First-principles data

Rb3MoHO4 in I4/mcm
functional: r2SCAN
calculated density: 3.73 g/cm^3
energy relative to competing phases: 0 meV per atom
atomization energy per atom: 4.22 eV per atom

ZrTeSe in C2/m
functional: r2SCAN+rVV10
calculated density: 4.76 g/cm^3
atomization energy per atom: 4.96 eV per atom

Tl7Se2Br3 in P21/m
functional: r2SCAN
calculated density: 7.19 g/cm^3
energy relative to competing phases: 34 meV per atom
atomization energy per atom: 2.66 eV per atom

SrSn in Cmcm
functional: r2SCAN
calculated density: 4.91 g/cm^3
energy relative to competing phases: -77 meV per atom
atomization energy per atom: 3.32 eV per atom
Fermi-level density of states: 0.37 per eV per atom
lab value: density 5.02 g/cm³ (CrB type, X-ray diffraction)

TlAg6Te4 in I4/mmm
functional: r2SCAN+rVV10
calculated density: 7.99 g/cm^3
energy relative to competing phases: 33 meV per atom
atomization energy per atom: 2.95 eV per atom
Fermi-level density of states: 0.29 per eV per atom

NaLi2Au2 in P4/mbm
functional: r2SCAN
calculated density: 8.16 g/cm^3
atomization energy per atom: 2.64 eV per atom
Fermi-level density of states: 0.264 per eV per atom

Zr3W2Ga3B in P63/mcm
functional: r2SCAN
calculated density: 9.78 g/cm^3
atomization energy per atom: 5.82 eV per atom
Fermi-level density of states: 0.415 per eV per atom

TlAlI4 in P21/m
functional: r2SCAN+rVV10
calculated density: 4.93 g/cm^3
energy relative to competing phases: 42 meV per atom
atomization energy per atom: 2.73 eV per atom